{"formula": "Pt2FePd5", "sg": "I4/mmm, No. 139", "xc": "PBEsol", "remark": "doubtful", "E_mix (ref. PtPd3 and PtFe3, both Pm-3m) [meV/atom]": -40.39}